Simulation summary

At the HSE06 level, the (11$\bar{2}$0) surface plane of CaHgBr$_2$ in R$\bar{3}$m (6.2 Å film) (remark: doubtful: it includes the strain energy of another functional's geometry) shows an E$_{surf}$ of 0.24 J/m2. At the HSE03 level, FePd2Ni6 in C2/m shows a theoretical bandgap energy of 0.00 eV. According to GAM, the (010) surface plane of HgZnS$_2$ in Cm (9.8 Å film) has an IP of 5.90 eV. At the PET-MAD-S 1.6 (machine-learned potential) level, Mg2Ti4CN in P-3m1 (remark: without LO-TO splitting) shows a highest optical phonon frequency at Γ of 637 cm^-1. According to MACE-MPA-0 (machine-learned potential), Y$_2$Cu$_2$GeSn in P3m1 has a G$_H$ of 52.31 GPa, an isotropic Young's modulus in the Voigt–Reuss–Hill (VRH) scheme of 129.7 GPa, a stiffness matrix element C11 of 156.6 GPa, a stiffness matrix element C12 of 55.98 GPa, a stiffness matrix element C13 of 53.42 GPa and a stiffness matrix element C33 of 116.4 GPa. According to HSE06, the (001) surface plane of NbRu$_6$Al$_5$ in Immm (12.7 Å film) has an electronic DOS in a window of about ±0.2 eV centered on the Fermi energy of 0.458 states/eV per atom. According to optPBE-vdW, the (311) surface of Mn3Ge in Pm-3m (6.5 Å film) (remark: doubtful) has a net magnetic moment μ of 0.71 μB/atom. At the HSE06 level, the (100) surface plane of TlHBr$_2$ in I4/mcm (7.3 Å film) shows a theoretical bandgap energy of 3.88 eV.